Computed values

1. tetragonal Hf5Te4 (space group I4/m, tetragonal): r2SCAN+rVV10 spin polarisation of the current, negative for the minority spin 0.00 %, root-mean-square Fermi velocity 3.38 10⁵ m/s, lowest plasma frequency of any direction 2.66 eV, resistivity times mean free path 24.3 10⁻¹⁶ Ω m², resistivity times mean free path, along the best axis 23.2 10⁻¹⁶ Ω m², resistivity times mean free path, along the worst axis 24.8 10⁻¹⁶ Ω m²